First-principles data

Compound; Symmetry; System; Functional; Result
BaSn3S4; Pm; (110) slab; r²SCAN+rVV10; surface energy σ 0.47 J/m2
Ir11Zn6B5; Pmm2; (010) surface; r2SCAN; surface energy σ 1.89 J/m2
Pb24NiSn7Te32; R3m; -; r²SCAN+rVV10; formation energy per atom -0.41 eV/atom
Mg3Au2Cd; P-3m1; -; r2SCAN; "shear modulus μ 31 GPa; Young's modulus (Y) 83 GPa"